| compound | symmetry | method | volume per atom [A^3/atom] |
|---|---|---|---|
| monoclinic CuCd$_2$GaSe$_2$S$_2$ | Cm, No. 8 | r2SCAN+rVV10 | 23 |